With r²SCAN+rVV10, we obtain for orthorhombic NiRhMo2(110) [Pmmm] (d_slab = 4.4 Å) a surface energy of 2.76 J/m².
With PET-MAD-S 1.6 (machine-learned potential), we obtain for the (100) surface of KLiCrO4 [I-4] (5.5 Å film) a surface energy of 0.20 J/m².